Simulation summary

[LDA] Ga4Al3P7 (Imm2, orthorhombic), neutral vacancy on the aluminum sublattice (site 2 of 2), 28-atom cell (remark: doubtful: the moment doesn't fit the electron count, so bands are partly filled on this k-mesh): total magnetization of the cell = 1.119 Bohr magnetons, highest spin moment of any atom = 0.141 Bohr magnetons
[MS-B86bl] ScSCl (Pmmn, orthorhombic), tin-on-scandium substitution, 1 in 8: total magnetization of the cell = 0.999 Bohr magnetons, highest spin moment of any atom = 0.291 Bohr magnetons
[PBEsol] Sr2CoTaO6 (Fm-3m, cubic), rubidium-on-strontium substitution, 1 in 8 (remark: doubtful: two programs disagree under PBEsol): total magnetization of the cell = 0.334 Bohr magnetons
[LDA] Na2B2Se7 (P-1, triclinic), neutral vacancy on the boron sublattice, 44-atom cell: total magnetization of the cell = 1 Bohr magnetons, highest spin moment of any atom = 0.491 Bohr magnetons
[r²SCAN+D3(BJ)-ATM] chalcopyrite CuAlSe2 (I-42d), Pd substituting for Al, 1 in 10 (remark: doubtful: the moment doesn't fit the electron count, so bands are partly filled on this k-mesh): total magnetization of the cell = 1.254 Bohr magnetons, highest spin moment of any atom = 0.447 Bohr magnetons
[BEEF-vdW] La3BiO6 (R-3, rhombohedral), bromine-on-oxygen substitution (site 2 of 2), 1 in 24: total magnetization of the cell = 1 Bohr magnetons, highest spin moment of any atom = 0.284 Bohr magnetons
[MVS] hexagonal InGaO3, mercury-on-indium substitution, 1 in 8: total magnetization of the cell = 1 Bohr magnetons, highest spin moment of any atom = 0.175 Bohr magnetons
[PBEsol] MgPSe3, silicon-on-phosphorus substitution in a sheet, 12.5% Si (remark: doubtful): total magnetization of the cell = 0.946 Bohr magnetons
[LAK] Hf2SnGeO8 (C2/m), neutral Hf vacancy, 36-atom cell: total magnetization of the cell = 4 Bohr magnetons, highest spin moment of any atom = 0.737 Bohr magnetons
[Hartree-Fock] Cs2As3 (Fmmm, orthorhombic), neutral arsenic self-interstitial, 30-atom cell (remark: doubtful: a hybrid seldom loses a moment, so this one has probably kept a false state from its start): total magnetization of the cell = 0.000 Bohr magnetons, highest spin moment of any atom = 0.003 Bohr magnetons
[AM05] MgO (P3m1, trigonal), nitrogen-on-oxygen substitution (site 4 of 6), 1 in 24: total magnetization of the cell = 1 Bohr magnetons, highest spin moment of any atom = 0.780 Bohr magnetons
[r2SCAN] Rb3KH4 (Pm-3m, cubic), neutral vacancy on the hydrogen sublattice (next to 6 Rb), 32-atom cell: total magnetization of the cell = 1 Bohr magnetons, highest spin moment of any atom = 0.020 Bohr magnetons
[PBEsol] wurtzite-stannite Cu2ZnSiSe4, arsenic-on-silicon substitution, 1 in 4 (remark: doubtful): total magnetization of the cell = 0.297 Bohr magnetons, highest spin moment of any atom = 0.030 Bohr magnetons
[HSE12] Pt3Ni5 (Cmmm, orthorhombic), neutral oxygen interstitial defect, 32-atom cell (remark: doubtful): total magnetization of the cell = 27.24 Bohr magnetons
[LDA] β-GaSe, boron-on-selenium substitution, 1 in 16 (remark: doubtful: the moment doesn't fit the electron count, so bands are partly filled on this k-mesh): total magnetization of the cell = 0.686 Bohr magnetons, highest spin moment of any atom = 0.023 Bohr magnetons
[r2SCAN] B3 BeSe, silicon-on-selenium substitution, 1 in 27: total magnetization of the cell = 2 Bohr magnetons, highest spin moment of any atom = 0.489 Bohr magnetons
[PBEsol] Hf3Fe2In (P4/mmm), neutral Hf interstitial, 24-atom cell (remark: doubtful): total magnetization of the cell = 0.302 Bohr magnetons, highest spin moment of any atom = 0.152 Bohr magnetons
[r2SCAN] thortveitite-type In2Si2O7, titanium-on-indium substitution, 1 in 8: total magnetization of the cell = 1 Bohr magnetons, highest spin moment of any atom = 0.763 Bohr magnetons
[r²SCAN+D3(BJ)-ATM] In3Ga4P5As2 (Cm, monoclinic), neutral phosphorus-on-indium antisite defect (site 3 of 3), 42-atom cell: total magnetization of the cell = 0.000 Bohr magnetons, highest spin moment of any atom = 0.000 Bohr magnetons
[rev-vdW-DF2+U] RaCuB2O5 (C2), neutral Cu interstitial, 27-atom cell (remark: doubtful): total magnetization of the cell = 2 Bohr magnetons
[r²SCAN+rVV10] LiZrMn2Se6 (P-3m1, trigonal), neutral vacancy on the selenium sublattice (next to 3 Zr), 30-atom cell (remark: doubtful): total magnetization of the cell = 21.92 Bohr magnetons
[SOGGA] V4O3F5 (Imm2, orthorhombic), titanium-on-vanadium substitution (next to 3 F and 3 O), 1 in 12: total magnetization of the cell = 26 Bohr magnetons, highest spin moment of any atom = 2.337 Bohr magnetons
[PBEsol] tetragonal AgGaS2, manganese-on-silver substitution, 1 in 8 (remark: doubtful: the moment doesn't fit the electron count, so bands are partly filled on this k-mesh): total magnetization of the cell = 4.202 Bohr magnetons, highest spin moment of any atom = 3.729 Bohr magnetons
[r²SCAN+D3(BJ)-ATM] orthorhombic MgSiN2 (Pna21, orthorhombic), rhenium-on-magnesium substitution, 12.5% Re: total magnetization of the cell = 1 Bohr magnetons
[r2SCAN] CaFeSbO5 (C2/c, monoclinic), neutral vacancy on the calcium sublattice, 32-atom cell: total magnetization of the cell = 0.000 Bohr magnetons, highest spin moment of any atom = 3.788 Bohr magnetons
[PBEsol] KAuTe2 (P4/mbm, tetragonal), antimony-on-tellurium substitution, 1 in 16: total magnetization of the cell = 0.997 Bohr magnetons, highest spin moment of any atom = 0.189 Bohr magnetons
[r2SCAN] L12 TiCo3 (Pm-3m, cubic), iron-on-cobalt substitution, 1 in 24 (remark: doubtful: the k-mesh, or the interpolation on it, may be too coarse): total magnetization of the cell = 24.12 Bohr magnetons
[vdW-DF2] Mg6CdZnS8 (P4/mmm, tetragonal), arsenic-on-sulfur substitution (next to 6 Mg), 1 in 16 (remark: doubtful): total magnetization of the cell = 0.332 Bohr magnetons, highest spin moment of any atom = 0.095 Bohr magnetons
[LDA] GaAlBAs3 (Cm, monoclinic), neutral boron self-interstitial, 36-atom cell (remark: doubtful): total magnetization of the cell = 0.163 Bohr magnetons, highest spin moment of any atom = 0.025 Bohr magnetons
[AM05] lithium niobite (LiNbO2), calcium-on-niobium substitution, 1 in 8 (remark: doubtful: the moment doesn't fit the electron count, so bands are partly filled on this k-mesh): total magnetization of the cell = 0.814 Bohr magnetons, highest spin moment of any atom = 0.190 Bohr magnetons
[PBEsol] Ba5Ta4O15 (P-3m1, trigonal), manganese-on-tantalum substitution (3-fold site), 1 in 4: total magnetization of the cell = 2 Bohr magnetons, highest spin moment of any atom = 1.558 Bohr magnetons
[r2SCAN] Mg2AgAlTe4 (I-42m, tetragonal), antimony-on-tellurium substitution, 1 in 20: total magnetization of the cell = 1 Bohr magnetons, highest spin moment of any atom = 0.262 Bohr magnetons